DFT results

| Crystal | Symmetry | System | Theory | Modulus of rigidity [GPa] | E-modulus [GPa] |
|---|---|---|---|---|---|
| Mo2Ni3Si | R-3m | - | r2SCAN | 147 | 373 |
| tetragonal HfMo₄Si₃ (hafnium molybdenum silicide) | I4/mcm | - | PBE | 91 | 239 |
| GdNi4B | P6/mmm | - | r2SCAN | 82 | 212 |
| cubic intermetallic MgHf | Pm3̄m | - | r2SCAN | 40 | 103 |
| Pd6GeSi2 | P-62m | - | r2SCAN | 41 | 113 |
| orthorhombic TiSnSb (titanium tin antimonide) | Fddd | - | r2SCAN | 33 | 89 |
| La2Co3Ge5 | Ibam | no spin | PBE | 50 | 130 |
| orthorhombic BaAg₄Te₃ (barium silver telluride) | Cmcm | - | r2SCAN+rVV10 | 10.8 | 29.9 |
| tetragonal Zr₃Si₂O₄ | I4/mmm | - | PBE | 80.9 | 209 |
| CsCrF4 | P-62m | - | r2SCAN+rVV10 | 24 | 60 |
| tetragonal intermetallic Pd₄HgZn₂Sn | P4/mmm | - | r2SCAN | 22 | 63 |
| trigonal TaMoReB₆ (tantalum molybdenum rhenium boride) | P3m1 | without spin polarization | r2SCAN | 250 | 594 |